Calculated properties

When LiSbO2 [C2/c] is calculated with vdW-DF2, the formation energy per atom is -1.84 eV per atom. We ran PET-MAD-S 1.6 (machine-learned potential) on CdMgSeTe2Zn [C2, #5] and found that its formation energy per atom is -0.82 eV per atom.